Q: What does HSE06 give for Ra2GeO4 (space group C2/m, No. 12)?
A: The calculated Eg is 4.88 eV.

Task: estimate the r2SCAN result for KGa2TiSbO8 (space group P42/m).
Answer: volume per atom 11.8 A^3/atom